We ran r²SCAN+rVV10 on K2Ba3Cu2Sb2S10 (C2/m) and found that its distance to the next valence band is 0.14 eV. We ran DFT-r2SCAN on BMg₂Ni₆ (Fm3̄m, cubic) and found that its permittivity at 633 nm (ε1) is -6.5 and its permittivity at 633 nm (ε2) is 17. We ran DFT-r2SCAN on Mg₄Pt₁₅Zr (P4/mmm, tetragonal) and found that its mean Bader charge (Mg) is 1.66 e, its mean Bader charge (Zr) is 1.95 e and its mean Bader charge (Pt) is -0.57 e. We ran DFT-r2SCAN on CuFO₃Ru (P1̄, triclinic) and found that its bulk modulus is 106 GPa. We ran r²SCAN+rVV10 on C₈H₁₆N₂S₄ (P2₁/c, monoclinic) and found that its energy above hull is 140 meV/atom, its cohesive energy is 4.12 eV/atom and its density is 1.50 g/cm³. When Cu₂HgSSiTe₃ (Cm, monoclinic) is calculated with r²SCAN+rVV10, the electron density of states mass is 0.18 m_e, the effective density of conduction states at 300 K is 2e+18 per cm³, the distance to the next conduction band is 1.63 eV, the hole mass is 0.34 m_e, the hole density of states mass is 0.60 m_e and the effective density of valence states at 300 K is 1.2e+19 per cm³. We ran DFT-r2SCAN on GePt₂Y (Cmcm, orthorhombic) and found that its permittivity at 633 nm (ε1) is 8.3 and its permittivity at 633 nm (ε2) is 18. We ran r²SCAN+rVV10 on Y₂(CO₃)₂(C₂O₄)·2H₂O (Cmcm, orthorhombic) and found that its electron mass (along c) is 5.1 m_e, its electron mass (along a) is 12 m_e and its electron mass (along b) is 45 m_e. We ran r²SCAN+rVV10 on Ba₃CeTe₇ (Imm2, orthorhombic) and found that its band centre from the valence band top (filled shells, Te 5s) is -10.13 eV, its electrons per atom (filled shells, Te 5p) is 4.7 and its band centre from the valence band top (filled shells, Te 5p) is -1.72 eV. We ran r²SCAN+rVV10 on DyCo(CN)₆·4H₂O (Cmcm, orthorhombic) (remark: 4f levels left out) and found that its theoretical band gap is 4.82 eV. When B₂Hf₂Ru₅W (P4/mbm, tetragonal) is calculated with DFT-r2SCAN, the reflectance (450 nm) is 56 %, the reflectance (550 nm) is 56 %, the reflectance (633 nm) is 59 % and the reflectance (650 nm) is 59 %. When Ni₄Ti₃Zn₂ (P3̄m1, trigonal) is calculated with DFT-r2SCAN, the plasma frequency is 2.54 eV, the rms Fermi velocity is 2.17 ×10⁵ m/s, the resistivity times mean free path is 18.0 ×10⁻¹⁶ Ω m², the lowest plasma frequency is 2.35 eV, the highest plasma frequency is 2.89 eV and the resistivity times mean free path along best axis is 14.8 ×10⁻¹⁶ Ω m². When Cu₂F₆NiTl₂ (C2/m, monoclinic) is calculated with r²SCAN+U, the electron mass (at 6° from the normal to the ab plane) is 0.63 m_e, the electron mass (along b) is 0.67 m_e and the electron mass (at 6° from a) is 0.93 m_e. We ran r²SCAN+rVV10 on CdI₄Pb (C2/m, monoclinic) and found that its mean Bader basin volume (Pb) is 26.4 Å³, its mean Bader basin volume (Cd) is 19.1 Å³ and its mean Bader basin volume (I) is 47.3 Å³. We ran r²SCAN+rVV10 on Se₃Tl (Aea2, orthorhombic) and found that its formation energy is -0.11 eV per atom. We ran r²SCAN+rVV10 on Sr2CaBi2 (Ibam) and found that its quadrupole coupling size (Ca) is 1.86 MHz, its highest NQR line (Ca) is 0.370 MHz, its field gradient Vzz (Bi) is -4.90 ×10²¹ V/m², its field gradient's asymmetry (Bi) is 0.68, its quadrupole coupling size (Bi) is 50.0 MHz and its highest NQR line (Bi) is 8.02 MHz. When Al₂Au₃Hf₂Ni (P3m1, trigonal) is calculated with DFT-r2SCAN, the mean Bader basin volume (Hf) is 13.9 Å³, the mean Bader basin volume (Ni) is 16.9 Å³, the mean Bader basin volume (Au) is 25.2 Å³ and the mean Bader basin volume (Al) is 8.6 Å³. We ran DFT-r2SCAN on NTaV₂ (C2/m, monoclinic) and found that its interband ε2 (0.5 eV) is 47, its interband ε2 (0.75 eV) is 46, its interband ε2 (1 eV) is 43, its interband ε2 (1.25 eV) is 36, its interband ε2 (1.5 eV) is 32 and its interband ε2 (2 eV) is 27. When cesium hexabromouranate(V) (R3̄m, rhombohedral) is calculated with r²SCAN+U shifted to the HSE06 gap, the refractive index at 589 nm (across c) is 1.99 and the refractive index at 589 nm (along c) is 2.01. We ran DFT-r2SCAN on CuH₂Ti₂ (I4/mmm, tetragonal) and found that its log moment slope with log volume is 4.78 and its hydrostatic bulk modulus is 144 GPa. When KLi₂RbS₂ (P4mm, tetragonal) is calculated with DFT-r2SCAN, the mean Bader charge (Rb) is 0.76 e, the mean Bader charge (K) is 0.79 e, the mean Bader charge (Li) is 0.88 e and the mean Bader charge (S) is -1.65 e. When Cs2AgCdF6 (I4/mmm) is calculated with DFT-r2SCAN, the formation energy is -2.38 eV per atom. We ran DFT-r2SCAN on CoGaNi₁₄ (Amm2, orthorhombic) and found that its site moments (Co) is 1.82 μB and its site moments (Ga) is -0.04 μB. We ran DFT-r2SCAN on CrIr₅Ru₂ (Fmm2, orthorhombic) and found that its theoretical band gap with spin-orbit coupling is 0.00 eV.